Computed values

regular Si atom (as a self-trapping site) near the interface of SiO2 on the polar faces of 4H-SiC (model 3), 2.6 Å into the amorphous SiO2 from interface 1, the Si face, (0001), of 4H-SiC against SiO2, at a site bonded to 4 O by HISS (remark: one site in one model; one charge is only metastable; the same calculation in HSE06 missed its lab check) -> thermodynamic transition level ε(0/-1) relative to the 4H-SiC valence band maximum 5.35 eV